Calculated properties

According to r2SCAN, Li_i at a pure-edge threading dislocation with b = 1/3⟨11-20⟩ in silicon carbide (SiC) (P63mc) (4H polytype, b = 1/3⟨11-20⟩, line direction [0001], slip plane (1-100), lowest-energy core found, defect spacing 10.1 Å along the line) has a dNN(Li) at the dislocation core, q = -1 of 2.05 Å, a Loewdin partial charge of the lithium atom at the dislocation core, for overall defect charge -1 of 0.72 e, a lowest-energy site to core center distance (q = -1) of 1.3 Å and an excess Voronoi volume of its most stable site in the clean dislocation core, for charge state -1 of 17.3 %.
At the r2SCAN level, interstitial Li at the perfect basal screw dislocation in AlN (P63mc) (Burgers vector 1/3⟨11-20⟩, line along ⟨11-20⟩, core structure: shuffle set, in the middle of a six-membered ring, one defect per 12.4 Å of line) shows a d_min(Li–X) in bulk, X = any neighboring atom, charge state +1 of 1.92 Å and a q_Löwdin(Li), bulk, defect charge +1 of 0.85 e.